Simulation summary

[r²SCAN] La6YSe8 (I4/mmm), neutral Y-on-La antisite, 30-atom cell: DOS near E_F (about ±0.4 eV) = 0.495 states/eV per atom
[SOGGA] LaPt4Al3 (R-3m), Zn substituting for Al (8-fold site), 1 in 21: DOS near E_F (about ±0.4 eV) = 0.316 states/eV per atom
[HSE] Sc2HfIr9 (P4/mmm), neutral O interstitial, 24-atom cell: DOS near E_F (about ±0.4 eV) = 0.542 states/eV per atom
[LDA] GaTi4SiC2 (#187): DOS near E_F (about ±0.4 eV) = 0.388 states/eV per atom
[r2SCAN+D3(BJ)-ATM] 6H-RuBaO3, substitutional selenium on the oxygen site (Se(O)) (site 2 of 2), substituted fraction x = 1/18: DOS near E_F (about ±0.4 eV) = 0.683 states/eV per atom
[GGA-PBEsol] LuAg4 (C2/m): DOS near E_F (about ±0.4 eV) = 0.294 states/eV per atom
[HSE06+D3(BJ)] ordered TaSnS3.5Se0.5 (#156): DOS near E_F (about ±0.4 eV) = 0.239 states/eV per atom
[HSE] Ga23LiGe3 (#5): DOS near E_F (about ±0.4 eV) = 0.339 states/eV per atom
[r2SCAN-L] Nb11AsTe4 (#8): DOS near E_F (about ±0.4 eV) = 0.603 states/eV per atom
[r²SCAN] VWIr2 (P4/mmm), neutral W vacancy, 32-atom cell: DOS near E_F (about ±0.4 eV) = 0.837 states/eV per atom
[LDA] ordered RuGe0.125Si0.875 (#123): DOS near E_F (about ±0.4 eV) = 0.176 states/eV per atom
[MS-PBEl] PbRu2ZrO6 (R3): DOS near E_F (about ±0.4 eV) = 0.449 states/eV per atom, spin polarization near the Fermi level = -62.05 %, largest local magnetic moment (spin contribution) = 0.751 Bohr magnetons
[r2SCAN+D3(BJ)-ATM] Pt4Rh (#166): DOS near E_F (about ±0.4 eV) = 1.488 states/eV per atom
[revTPSS] Ir3Ti5 (#123): DOS near E_F (about ±0.4 eV) = 0.751 states/eV per atom
[HSE] RhScLaSi2 (#119): DOS near E_F (about ±0.4 eV) = 0.336 states/eV per atom
[GGA-PBEsol] Pd3CaSi2 (#44), substitutional hafnium on the calcium site (Hf(Ca)) (site 2 of 2), substituted fraction x = 1/6: DOS near E_F (about ±0.4 eV) = 0.430 states/eV per atom